DFT results

- the reaction SiBr* → Br* + Si* on Mo(110) precovered with 14.3 Si per nm², 1.12 nm² cell: optB88-vdW//rev-vdW-DF2 (remark: the same calculation in rev-vdW-DF2 missed its lab check on clean surfaces' barriers; the surface itself rearranges; a lower path, on which other bonds change too, may exist) barrier height from the adsorbed reactant to the transition state 0.80 eV
- CCHCHCCHC* → CCHCHC* + CHC* on Si-terminated C54-TiSi2(111): r²SCAN+rVV10//rev-vdW-DF2 (remark: the same calculation in rev-vdW-DF2 missed its lab check; the surface itself rearranges) barrier height from the adsorbed reactant to the transition state 2.13 eV
- surface reaction cyclo[C(CHCH2)CCCHCH](ads) → cyclo[C(CHCH)CCCHCH](ads) + H(ads) on Ru(10-15): rev-vdW-DF2 (remark: this method missed its lab check) barrier height from the adsorbed reactant to the transition state 0.55 eV
- surface dissociation step SiH3* + * → SiH2* + H* on Ni/Si-terminated NiSi(111): optB88-vdW//rev-vdW-DF2 (remark: the same calculation in rev-vdW-DF2 missed its lab check) barrier height from the adsorbed reactant to the transition state 0.54 eV
- Mo((CH3)3CNH)(NH3)* dissociation to Mo(NH3)* + (CH3)3CNH* on β-Mo2N(001) (Mo/N-terminated): RPBE//rev-vdW-DF2 barrier height from the adsorbed reactant to the transition state 0.74 eV
- the reaction BN* → B* + N* on Rh(111): r²SCAN+rVV10//rev-vdW-DF2 (remark: the same calculation in rev-vdW-DF2 missed its lab check; the slab's lower magnetic state isn't used) barrier height from the adsorbed reactant to the transition state 1.18 eV
- H-transfer step from adsorbed CH2CH2I to the Ir(111) surface, CH2CH2I* → CH2CHI* + H*: r²SCAN+rVV10//rev-vdW-DF2 (remark: the same calculation in rev-vdW-DF2 missed its lab check) barrier height from the adsorbed reactant to the transition state 1.28 eV
- COH* dissociation into OH* and C* on the Ru/Si-terminated (110) surface of CsCl-type RuSi: RPBE//rev-vdW-DF2 (remark: the surface itself rearranges) barrier height from the adsorbed reactant to the transition state 1.15 eV